r²SCAN gives an O atom (bonded to 2 In and 1 Zn; 3.78 Å from the defect) at interstitial H (charge +1; as a hydroxyl; nearest metals Ga at 2.3 Å, Zn at 2.5 Å, Zn at 2.6 Å, Ga at 2.6 Å and Zn at 2.8 Å) in non-crystalline InGaZnO4 formed by cooling at 270 kelvin per picosecond (remark: not checked against measurements; a learned potential made the glass; includes a lasting rearrangement of the glass; without the cell's charged background, about 0.2 eV higher per unit of positive charge; with the core hole its sign may differ) an initial-state ΔBE(O 1s) vs. the O mean in the defect-free film of -0.39 eV and an initial-state ΔBE(O 1s) vs. the same atom without the defect of 0.01 eV.